Computed values

amorphous HfO2 with 6.7 F per nm², tricarbonyl(trimethylenemethane)ruthenium adsorbed, 1.19 nm² cell, gas at 10 Pa | transition-state theory on optB88-vdW//r2SCAN+rVV10 (remark: not checked against measurements; one patch of a glass that a learned potential made; the slab has a lower form) | log10 θeq of the intact molecule at 250 °C, neglecting reactions -4.2
bare W(110) slab, MoF6 adsorbed on a full inhibitor layer of butanal (bound by butanal → C4H7O* + ½ H2; 4.0 per nm²), less one molecule per cell,, supercell area 1.48 nm², p_gas = 10 Pa | transition-state theory on r2SCAN+rVV10 (remark: not checked against measurements; with estimated vibrations) | log10 θeq of the intact molecule at 400 °C, neglecting reactions 0.0
dried amorphous SiO2, with strained, exposed Si and 1.4 free OH per nm², reaction O-H* + Hf(NMe2)4 → O-Hf(NMe2)3* + HNMe2 (Hf(NMe2)4 = tetrakis(dimethylamido)hafnium) at a full inhibitor layer of aniline (bound by aniline → C6H6N* + H*; 1.4 per nm²), 1.45 nm² cell | r2SCAN+rVV10 (remark: not checked against measurements; from a constrained structure, not a true saddle; one patch of a glass that a learned potential made; the slab has a lower form) | TS energy relative to separated reactants -1.17 eV | ETS − EIS, with the adsorbed state as initial state (IS) 0.72 eV
pristine TiN(100), reaction [C5H9O2]* + Mo(CO)6 → [C5H9O2]Mo(CO)5* + CO at a full inhibitor layer of pivalic acid (bound by tBuCOOH → C5H9O2* + ½ H2; 3.9 per nm²), supercell area 1.78 nm², p_gas = 10 Pa | transition-state theory on rev-vdW-DF2//r2SCAN+rVV10 (remark: not checked against measurements; from a constrained structure, not a true saddle; the reference layer relaxed to a lower form; with estimated vibrations) | log10 of the reactive sticking probability at 250 °C -58.9